{"formula": "Bi-doped GaN (P63mc, 1.39% of N sites substituted, 6.1×10²⁰ cm⁻³)", "case": "neutral dopants on a regular lattice, r2SCAN cell of the dopant-free crystal, SOC off", "xc": "r²SCAN", "remark": "not checked against measurements", "computed mean energy of the Bi p level in the gap above the valence band edge [eV]": 0.93, "computed lower edge of the Bi p gap level relative to the VBM [eV]": 0.83, "computed E_top(Bi p gap level) − E_VBM [eV]": 1.04, "fractional occupation of the Bi p impurity level within the gap [%]": 100, "Bi character of the Bi p-like in-gap state [%]": 33}